Computed values

Q: What does DFT (r2SCAN) give for an ordered alloy with aluminum at a site fraction x = 1/8 on the gallium sublattice of GaAs (F-43m) (Ga7AlAs8 (F-43m), uncharged cell, pure shear stress on (111) along [11-2], other stresses zero)?
A: The true shear stress τ at γ = 1.4% is 0.53 GPa, the true shear stress τ at γ = 3.5% is 1.29 GPa, the true shear stress τ at γ = 7% is 2.42 GPa, the true shear stress τ at γ = 10.5% is 3.40 GPa, the true shear stress τ at γ = 14% is 4.22 GPa and the true shear stress τ at γ = 17.5% is 4.90 GPa.

Q: What does RPBE//r2SCAN+rVV10 give for the ligand transfer F* + BF2Cl → Cl* + BF3, which hands Cl to a top Si atom (originally bonded to 3 O and 1 F) on α-cristobalite SiO2(101) with an F coverage of 4.9 nm⁻² (simulation cell with a 1.63 nm² cross-section parallel to the surface) (remark: not checked against measurements)?
A: The E_ads of the reactant prior to reaction (more negative = stronger binding) is 0.16 eV, the reaction energy from the separated reactants to the separated products is -0.03 eV, the ΔE_rxn (separated reactants → adsorbed products, before desorption) is 0.11 eV and the E_des of the gaseous product is -0.15 eV.